Task: estimate the r2SCAN result for a Zn atom (with a share of the trapped electrons; neighbours O at 1.93 and 1.96 Å; H at 2.05 Å; nearest metal Zn at 2.35 Å; 1.82 Å from the defect) at an O vacancy with one H 2.6 Å away (charge -1; as H on metal; the missing O was bonded to 1 Ga and 2 Zn; the metals nearest to the vacant site are Zn at 1.4 Å, Zn at 1.5 Å, Zn at 1.8 Å, Ga at 2.5 Å and Zn at 2.9 Å) in amorphous Ga-Zn oxide (Ga:Zn = 1:5) (remark: not checked against measurements; a learned potential made the glass; it may ionize in a larger cell; metals trap two of the electrons, and in HSE06 such forms are almost never as stable as charge +1; without the cell's charged background, about 0.2 eV higher per unit of positive charge; with the core hole its sign may differ).
Answer: Zn 1s binding energy shift in the initial-state approximation, relative to the Zn mean in the pristine film 1.13 eV and initial-state Zn 1s core-level shift (CLS) from the same atom's binding energy in the pristine structure 1.01 eV

Task: estimate the r2SCAN result for a Zn atom (bonded to 4 O; 2.96 Å from the defect) at an O vacancy holding one H (charge -1; as H on metal; the missing O was bonded to 2 Ga and 1 Zn; nearest metals Ga at 1.4 Å, Zn at 1.9 Å, Ga at 2.3 Å, Ga at 3.0 Å and Zn at 3.4 Å) in amorphous InGaZnO4 (remark: not checked against measurements; a learned potential made the glass; it may ionize in a larger cell; metals trap two of the electrons, and in HSE06 such forms are almost never as stable as charge +1; without the cell's charged background, about 0.2 eV higher per unit of positive charge; with the core hole its sign may differ).
Answer: Zn 1s binding energy shift in the initial-state approximation, relative to the Zn mean in the pristine film -0.10 eV and initial-state Zn 1s core-level shift (CLS) from the same atom's binding energy in the pristine structure -0.10 eV

Q: What does r2SCAN give for a Zn atom (neighbours O at 1.92, 1.95 and 1.97 Å; H at 1.81 Å; nearest metal Zn at 3.06 Å; 1.81 Å from the defect) at interstitial H (charge -1; as H on metal; nearest metals Zn at 1.8 Å, In at 1.9 Å, Zn at 2.3 Å, Zn at 2.9 Å and In at 3.5 Å) in amorphous In-Zn mixed oxide with a molar In-to-Zn ratio of 2:1 (remark: not checked against measurements; a learned potential made the glass; usually not the lowest form at this charge; without the cell's charged background, about 0.2 eV higher per unit of positive charge; with the core hole its sign may differ)?
A: The Zn 1s binding energy shift in the initial-state approximation, relative to the Zn mean in the pristine film is 0.56 eV and the initial-state Zn 1s core-level shift (CLS) from the same atom's binding energy in the pristine structure is 0.45 eV.

Q: What does r2SCAN give for a Zn atom (bonded to 4 O; 1.94 Å from the defect) at an O vacancy (charge 0; the missing O was bonded to 1 Ga and 2 Zn; nearest metals Ga at 1.5 Å, Zn at 1.5 Å, Zn at 1.9 Å, Ga at 3.0 Å and Zn at 3.3 Å) in amorphous Ga-Zn mixed oxide with a molar Ga-to-Zn ratio of 1:2 (remark: not checked against measurements; a learned potential made the glass; with the core hole its sign may differ)?
A: The Zn 1s binding energy shift in the initial-state approximation, relative to the Zn mean in the pristine film is 0.67 eV and the initial-state Zn 1s core-level shift (CLS) from the same atom's binding energy in the pristine structure is 0.68 eV.

Task: estimate the r2SCAN result for a Zn atom (bonded to 4 O; 3.58 Å from the defect) at an O vacancy holding two H (charge 0; as two H on metals; the missing O was bonded to 2 Ga and 1 Zn; nearest metals Ga at 1.7 Å, Ga at 2.9 Å, Ga at 3.1 Å, Zn at 3.6 Å and Ga at 3.7 Å) in amorphous Ga-Zn mixed oxide with a molar Ga-to-Zn ratio of 1:1 (remark: not checked against measurements; a learned potential made the glass; includes a lasting rearrangement of the glass; with the core hole its sign may differ).
Answer: Zn 1s binding energy shift in the initial-state approximation, relative to the Zn mean in the pristine film -0.49 eV and initial-state Zn 1s core-level shift (CLS) from the same atom's binding energy in the pristine structure -0.13 eV

Q: What does r2SCAN give for a Zn atom (bonded to 4 O; 2.84 Å from the defect) at interstitial H (charge -1; as a hydroxyl; nearest metals Zn at 2.4 Å, Zn at 2.5 Å, Zn at 2.7 Å, Zn at 2.8 Å and Zn at 2.8 Å) in amorphous In-Zn mixed oxide with a molar In-to-Zn ratio of 1:5 (remark: not checked against measurements; a learned potential made the glass; it may ionize in a larger cell; metals trap two of the electrons, and in HSE06 such forms are almost never as stable as charge +1; without the cell's charged background, about 0.2 eV higher per unit of positive charge; with the core hole its sign may differ)?
A: The Zn 1s binding energy shift in the initial-state approximation, relative to the Zn mean in the pristine film is -0.31 eV and the initial-state Zn 1s core-level shift (CLS) from the same atom's binding energy in the pristine structure is -0.19 eV.

Q: What does r2SCAN give for a Zn atom (bonded to 4 O; 3.50 Å from the defect) at an O vacancy (charge +2; the missing O was bonded to 1 In and 2 Zn; nearest metals Zn at 2.2 Å, In at 2.2 Å, Zn at 2.2 Å, Zn at 2.5 Å and Zn at 2.8 Å) in amorphous In-Zn mixed oxide with a molar In-to-Zn ratio of 1:3 (remark: not checked against measurements; a learned potential made the glass; without the cell's charged background, about 0.2 eV higher per unit of positive charge; with the core hole its sign may differ)?
A: The Zn 1s binding energy shift in the initial-state approximation, relative to the Zn mean in the pristine film is 0.05 eV and the initial-state Zn 1s core-level shift (CLS) from the same atom's binding energy in the pristine structure is 0.26 eV.

Q: What does r2SCAN give for a Zn atom (neighbours O at 1.87, 1.89 and 1.90 Å; nearest metal Zn at 2.78 Å; 2.33 Å from the defect) at an O vacancy (charge +2; the missing O was bonded to 1 In, 1 Ga and 2 Zn; nearest metals Ga at 1.9 Å, Zn at 2.3 Å, Zn at 2.3 Å, In at 2.8 Å and Zn at 3.4 Å) in amorphous In-Ga-Zn oxide (In:Ga:Zn = 1:3:2) (remark: not checked against measurements; a learned potential made the glass; without the cell's charged background, about 0.2 eV higher per unit of positive charge; with the core hole its sign may differ)?
A: The Zn 1s binding energy shift in the initial-state approximation, relative to the Zn mean in the pristine film is 0.86 eV and the initial-state Zn 1s core-level shift (CLS) from the same atom's binding energy in the pristine structure is 1.09 eV.

Q: What does r2SCAN give for a Zn atom (neighbours O at 1.89, 1.91 and 1.99 Å; H at 1.81 Å; nearest metal Ga at 2.96 Å; 1.8 Å from the defect) at an O vacancy holding one H (charge +1; as H on metal; the missing O was bonded to 2 In and 2 Zn; nearest metals Zn at 2.0 Å, In at 2.1 Å, In at 2.4 Å, Zn at 2.5 Å and Zn at 3.5 Å) in amorphous In-Ga-Zn oxide (In:Ga:Zn = 2:1:3) (remark: not checked against measurements; a learned potential made the glass; without the cell's charged background, about 0.2 eV higher per unit of positive charge; with the core hole its sign may differ)?
A: The Zn 1s binding energy shift in the initial-state approximation, relative to the Zn mean in the pristine film is 0.83 eV and the initial-state Zn 1s core-level shift (CLS) from the same atom's binding energy in the pristine structure is 0.91 eV.

Q: What does r2SCAN give for a Zn atom (bonded to 5 O; 3.19 Å from the defect) at interstitial H (charge -1; as H on metal; nearest metals Ga at 1.7 Å, Ga at 1.8 Å, Ga at 2.7 Å, Ga at 2.9 Å and Zn at 3.2 Å) in amorphous In-Ga-Zn oxide (In:Ga:Zn = 1:4:1) (remark: not checked against measurements; a learned potential made the glass; usually not the lowest form at this charge; without the cell's charged background, about 0.2 eV higher per unit of positive charge; with the core hole its sign may differ)?
A: The Zn 1s binding energy shift in the initial-state approximation, relative to the Zn mean in the pristine film is -0.51 eV and the initial-state Zn 1s core-level shift (CLS) from the same atom's binding energy in the pristine structure is -0.18 eV.

Task: estimate the r2SCAN result for a Zn atom (bonded to 4 O; to 3 O without the defect; 2.90 Å from the defect) at interstitial H (charge -1; as H on metal; nearest metals In at 1.7 Å, Zn at 2.7 Å, Zn at 2.9 Å, Ga at 3.3 Å and Ga at 3.8 Å) in a-InGaZnO (In:Ga:Zn = 2:3:1) (remark: not checked against measurements; a learned potential made the glass; usually not the lowest form at this charge; includes a lasting rearrangement of the glass; without the cell's charged background, about 0.2 eV higher per unit of positive charge; with the core hole its sign may differ).
Answer: Zn 1s binding energy shift in the initial-state approximation, relative to the Zn mean in the pristine film -0.56 eV and initial-state Zn 1s core-level shift (CLS) from the same atom's binding energy in the pristine structure -0.67 eV

Q: What does r2SCAN give for a Zn atom (bonded to 4 O; 2.94 Å from the defect) at an O vacancy with one H 2.9 Å away (charge -1; as H on metal; the missing O was bonded to 4 Zn; the metals nearest to the vacant site are Zn at 1.5 Å, Zn at 1.6 Å, Zn at 1.8 Å, Zn at 2.3 Å and Zn at 3.2 Å) in amorphous In-Zn mixed oxide with a molar In-to-Zn ratio of 1:2 (remark: not checked against measurements; a learned potential made the glass; it may ionize in a larger cell; metals trap two of the electrons, and in HSE06 such forms are almost never as stable as charge +1; without the cell's charged background, about 0.2 eV higher per unit of positive charge; with the core hole its sign may differ)?
A: The Zn 1s binding energy shift in the initial-state approximation, relative to the Zn mean in the pristine film is 0.05 eV and the initial-state Zn 1s core-level shift (CLS) from the same atom's binding energy in the pristine structure is -0.08 eV.

Q: What does r2SCAN give for a Zn atom (bonded to 5 O; 2.78 Å from the defect) at an O vacancy holding one H (charge -1; as H on metal; the missing O was bonded to 1 In and 2 Zn; nearest metals Zn at 1.9 Å, Zn at 2.0 Å, In at 2.4 Å, In at 2.7 Å and Zn at 2.8 Å) in a-InGaZnO (In:Ga:Zn = 5:1:6) (remark: not checked against measurements; a learned potential made the glass; metals trap two of the electrons, and in HSE06 such forms are almost never as stable as charge +1; without the cell's charged background, about 0.2 eV higher per unit of positive charge; with the core hole its sign may differ)?
A: The Zn 1s binding energy shift in the initial-state approximation, relative to the Zn mean in the pristine film is 0.44 eV and the initial-state Zn 1s core-level shift (CLS) from the same atom's binding energy in the pristine structure is 0.35 eV.

Task: estimate the r2SCAN result for a Zn atom (bonded to 3 O; to 4 O without the defect; 3.40 Å from the defect) at an O vacancy (charge +2; the missing O was bonded to 2 In, 1 Ga and 1 Zn; nearest metals In at 1.9 Å, Ga at 2.0 Å, In at 2.6 Å, In at 2.9 Å and Zn at 3.2 Å) in a-InGaZnO (In:Ga:Zn = 3:1:2) (remark: not checked against measurements; a learned potential made the glass; includes a lasting rearrangement of the glass; without the cell's charged background, about 0.2 eV higher per unit of positive charge; with the core hole its sign may differ).
Answer: Zn 1s binding energy shift in the initial-state approximation, relative to the Zn mean in the pristine film 0.57 eV and initial-state Zn 1s core-level shift (CLS) from the same atom's binding energy in the pristine structure 0.26 eV

Q: What does r2SCAN give for a Zn atom (bonded to 5 O; 3.60 Å from the defect) at interstitial H (charge -1; as H on metal; nearest metals Zn at 1.6 Å, Ga at 2.2 Å, Ga at 2.6 Å, Ga at 3.0 Å and Zn at 3.1 Å) in a-InGaZnO (In:Ga:Zn = 1:1:4) (remark: not checked against measurements; a learned potential made the glass; usually not the lowest form at this charge; includes a lasting rearrangement of the glass; without the cell's charged background, about 0.2 eV higher per unit of positive charge; with the core hole its sign may differ)?
A: The Zn 1s binding energy shift in the initial-state approximation, relative to the Zn mean in the pristine film is 0.01 eV and the initial-state Zn 1s core-level shift (CLS) from the same atom's binding energy in the pristine structure is 0.10 eV.

Q: What does r2SCAN give for a Zn atom (neighbours O at 1.95, 1.99, 2.13 and 2.28 Å; H at 1.69 Å; nearest metal Ga at 2.79 Å; 1.69 Å from the defect) at interstitial H (charge -1; as H on metal; nearest metals Zn at 1.7 Å, Ga at 1.9 Å, Zn at 2.4 Å, Ga at 2.5 Å and In at 3.4 Å) in a-InGaZnO (In:Ga:Zn = 1:2:1) (remark: not checked against measurements; a learned potential made the glass; usually not the lowest form at this charge; without the cell's charged background, about 0.2 eV higher per unit of positive charge; with the core hole its sign may differ)?
A: The Zn 1s binding energy shift in the initial-state approximation, relative to the Zn mean in the pristine film is 0.17 eV and the initial-state Zn 1s core-level shift (CLS) from the same atom's binding energy in the pristine structure is 0.23 eV.